{"formula": "ZrRhCo4", "sg": "F-43m", "xc": "DFT-HSE06", "magnetic moment [μB/atom]": 1.2}
{"formula": "tetragonal Ag1 Ga1 Mn2 Te4", "sg": "I-42m", "xc": "DFT-HSE06", "magnetic moment [μB/atom]": 0.0}